C1 K2 P2 (C2/m) by optB86b-vdW => atomic volume 28 A^3/atom